We ran PBE+D3(BJ) on the neutral point defect v_Sn in SnGe3 [R3m, rhombohedral] (28-atom cell, Sn-rich) (remark: doubtful: it includes the strain energy of another functional's geometry) and found that its formation enthalpy is 1.45 eV. We ran PBE+D3 on a neutral Zn vacancy (site 4 of 5) in MgZn5S3Se3 [P3m1] (36-atom cell, from the pure elements) (remark: doubtful: it includes the strain energy of another functional's geometry) and found that its formation enthalpy is 3.48 eV. When the neutral point defect v_Si (site 7 of 8) in SnSi4 [Cm, monoclinic] (30-atom cell, Si-rich) is calculated with DFT (PBE) (remark: doubtful: it includes the strain energy of another functional's geometry), the formation enthalpy is 1.22 eV. We ran r2SCAN meta-GGA on the neutral point defect v_Se in 2H-CrSe2 (under +1% of biaxial strain in the (0001) plane, 24-atom cell, Se-rich) (remark: doubtful: it includes the strain energy of another functional's geometry) and found that its formation enthalpy is 0.16 eV. When the neutral point defect v_Ga (site 5 of 5) in Ga5Al2P2As5 [Cm, monoclinic] (42-atom cell, from the pure elements) is calculated with SevenNet-l3i5 (machine-learned potential), the formation enthalpy is 2.92 eV. We ran DFT-LDA on the neutral point defect v_Mg in MgZnF4 [Cmmm, orthorhombic] (under -2% of biaxial strain in the (001) plane ({001} on the underlying tetragonal axes), 24-atom cell, from the pure elements) and found that its formation enthalpy is 12.77 eV. When a neutral Mo interstitial in MoNbS4 [P-6m2] (24-atom cell, from the pure elements) is calculated with r2SCAN meta-GGA (remark: doubtful: it includes the strain energy of another functional's geometry), the formation enthalpy is -0.15 eV. We ran DFT (PBE) on the neutral point defect v_Si (site 1 of 3) in MoSi3C4 [P3m1, trigonal] (32-atom cell, from the pure elements) and found that its formation enthalpy is 6.39 eV.